Crystal & Space group & System & Functional & Remark & Result \\
\hline
unsupported 6-cation-layer (100) slab cleaved from ferroelectric o-HfO$_2$ (Pca21) & - & polar c axis, 1 × (3 O → 2 N) per 25 Å² cell on each surface & one-shot HSE06 on r²SCAN+rVV10 orbitals and geometries & not checked against measurements; the bare film is only metastable & energy change from the bare film (per 3 O replaced by 2 N, taking up NH3 and giving off H2O, negative if favorable) 4.887 eV; change in ionisation energy from the bare film (from the bulk band edge, mean of both faces) 0.20 eV \\
defect complex V_O + 2 H near the heterointerface of an amorphous HfO$_2$ film on amorphous SiO$_2$ & - & in the amorphous HfO$_2$, 2.0 Å away from interface 1 & r²SCAN & one site in one model; shallow levels aren't counted; the passivant doesn't stay bonded at the defect; the defect moves or rebonds away from this site & stable charge with the Fermi level at the VBM of amorphous HfO2 4 e; stable charge with the Fermi level at the CBM of amorphous HfO2 0.00 e \\
hydroxylated hexagonal La$_2$O$_3$(0001) (10.0 OH/nm²) & - & C atom (bonded to 2 O and C, and to O of the surface) of intact adsorbed acetic acid, adsorbed at a surface density of 0.83 × 10¹⁴ per cm² & r²SCAN on r²SCAN+rVV10 geometries & one of several forms of this termination; the surface is metastable, as it has a lower form; at best metastable, as a reacted form is lower; a bond of the surface opens & Bader charge of C (ground state) 1.64 e \\
gas-phase ligand-exchange reaction IrCl(CO)$_3$ + SiH$_2$Cl$_2$ → IrH(CO)$_3$ + SiHCl$_3$ & - & - & transition-state theory with Eckart tunneling on PW6B95-D3(BJ)//ωB97X-D3(BJ) & not checked against measurements & log10 of the rate constant in cm³ molecule⁻¹ s⁻¹ (100 °C, high-pressure limit) -20.6; log10 of the rate constant in cm³ molecule⁻¹ s⁻¹ (200 °C, high-pressure limit) -19.5; log10 of the rate constant in cm³ molecule⁻¹ s⁻¹ (300 °C, high-pressure limit) -18.8; log10 of the rate constant in cm³ molecule⁻¹ s⁻¹ (400 °C, high-pressure limit) -18.3 \\
CHC(CF$_3$)(O)O(a) → CF$_3$C(O)O(a) + CH(a) on the iridium (100) surface & - & - & rev-vdW-DF2 & - & C-C distance in the transition state (breaking bond) 2.06 Å; magnitude of the transition state's imaginary frequency (rigid slab) 599 cm-1; net Bader charge on the adsorbate in the transition state -0.97 e; zero-point correction to the forward barrier -0.07 eV \\
GaMe3 adsorbed on α-cristobalite SiO2(101) with 4.9 Cl per nm² & - & coverage 0.61 per nm², intact & ωB97M-V//r²SCAN+rVV10 & not checked against measurements; at best metastable, as a reacted form is lower in r2SCAN+rVV10 & adsorption energy (negative if bound) -0.43 eV \\
the aqueous cleavage of the B-O bond of BF2-OSi(OH)3 (a cluster model of borosilicate glass) by two HF & - & 3 further explicit waters, etchant at 1 mol/L, its parts already together, associative path & PBE0-D3(BJ)/SMD//B3LYP-D4 & this method missed its lab check; in ωB97M-V/SMD it lies below a neighboring minimum, so is no barrier from that side & Gibbs energy of the second transition state relative to the separated reactants (2 H transfers, 25 °C) -24.5 kJ/mol \\
ZrSiO$_4$ & I4$_1$/amd & $\mathrm{Y_{Zr}}$–$\mathrm{H_{i}}$, q = -1, S = 1/2, approximately C1 symmetry & r²SCAN on HSE06 geometries & this charge is never the stable one & net spin on all the H atoms 0.02 electrons; net spin on all the O atoms 0.20 electrons; net spin on all the Si atoms 0.02 electrons; net spin on all the Y atoms 0.00 electrons; net spin on all the Zr atoms 0.76 electrons \\